{"formula": "a-In-Zn-O (cation ratio In:Zn = 1:5)", "case": "O atom (bonded to 1 In and 3 Zn; 3.86 Å from the defect) at interstitial H (charge -1; as H on metal; nearest metals Zn at 1.7 Å, Zn at 1.9 Å, Zn at 2.3 Å, Zn at 2.6 Å and Zn at 3.1 Å)", "xc": "LAK on r²SCAN geometries", "remark": "such values missed their lab check; a learned potential made the glass; usually not the lowest form at this charge", "nuclear quadrupole coupling constant C_Q of ¹⁷O [MHz]": -2.10}